Computed values

HSE06 run on Sc-Au-In compound ScAuIn (space group P6̄2m, hexagonal), V_Sc× center, periodic cell with 27 atoms finished: mean density of states in a window of roughly ±0.4 eV centred on EF = 0.341 states/eV per atom
GGA-PBEsol run on lanthanum scandium indium oxide (La₂ScInO₆) (space group P2₁/c, monoclinic), (010) surface plane, 5.7 Å thick finished: VBM depth below vacuum = 5.0 eV
GGA-PBEsol run on delafossite CuGaO₂ (space group R3̄m, rhombohedral), Nb_Ga center, 14.3% Nb substitution (remark: doubtful) finished: total magnetic moment per cell = 1.926 μ_B
PET-MAD-S 1.6 (machine-learned potential) run on Hf₂TiSe₄Te₂, V_Te× center (next to 1 Hf and 2 Ti) in a sheet, 27-atom simulation cell, with respect to the elemental phases finished: formation energy = 1.4 eV
optB86b-vdW run on tungsten oxide (WO₂) (space group Fm3̄m, cubic), (110) surface plane, 13.8 Å thick finished: work function = 4.3 eV; vs experiment: WO2 (P21/c): work function 4.95 eV
vdW-DF run on ordered inverse spinel Mg₂TiO₄, As_Mg center (6-fold site), 1 of 8 replaced finished: total magnetic moment per cell = 1 μ_B, largest local spin magnetic moment μ_spin = 0.753 μ_B
vdW-DF2 run on anatase TiO2 (space group I41/amd), Br substituting for O, 1 in 20 finished: calculated max. energy gap near EF = 2.056 eV, calculated E_LUMO − E_HOMO = 0.000 eV; vs experiment: undoped TiO2 (anatase, I41/amd): band gap 3.3 eV (298 K, stated as direct)
r²SCAN+rVV10 run on ordered Hf₀.₅Zr₀.₅S₀.₇₅Se₁.₂₅ (space group P1, triclinic), V_S× center (site 2 of 3), 48-atom simulation cell, with respect to the elemental phases finished: formation energy = 4.0 eV
r²SCAN run on Zr-Al-Sn compound Zr₅AlSn₃ (space group P6₃/mcm, hexagonal), Pb_Al center, 1 of 4 replaced finished: ΔE_sub = 0.7 eV
r²SCAN run on GeSi₈C (space group Cm, monoclinic), Sn_Si center (site 5 of 8), 2.08% Sn substitution finished: cell length a = 19.41 Å, lattice parameter b = 3.710 Å, length of lattice vector c = 5.254 Å, doped-site bond distance d_avg, averaged over the 4 nearest neighbours = 2.516 Å, volume change per atom = 0.965 %
rev-vdW-DF2 run on lithium thallium mercury telluride (LiTlHgTe₂) (space group C2/m, monoclinic) finished: reciprocal of the direction-averaged inverse hole effective mass = 0.458 m_e
GGA-PBEsol run on LaPt4Pd (space group P6/mmm) finished: Debye temperature ΘD from the average sound velocity = 289.2 K
GGA-PBEsol run on Cd2SnGeAs4 (space group I-42m), (100) surface, 11.8 Å film finished: CBM depth below vacuum = 4.6 eV
GGA-PBEsol run on Mn4GaAl5 (space group C2/m), (100) surface, 11.8 Å film finished: work function = 4.6 eV
PBEsol+DMFT run on La-Cr-Al compound La₂CrAl₃ (space group P6₃/mmc, hexagonal), Mn_Cr center, 1 of 6 replaced finished: largest screened d-shell local moment in the paramagnetic phase = 4.066 μ_B, maximum instantaneous local moment of a d shell = 4.201 μ_B
r²SCAN+SOC run on Sr2IrAuIn4 (space group Amm2), (010) surface, 11.2 Å film finished: mean density of states in a window of roughly ±0.2 eV centred on EF = 0.602 states/eV per atom